First-principles data

PET-OMAD-S (machine-learned potential) predicts that LuGaYN3 in Imm2, No. 44 (remark: without LO-TO splitting) has a highest zone-center phonon frequency of 560 cm⁻¹.

DFT-LDA predicts that NbO2 (niobium(IV) oxide) in P42/mnm, No. 136 (in the RuO2 lattice) (remark: without LO-TO splitting) has a highest zone-center phonon frequency of 835 cm⁻¹.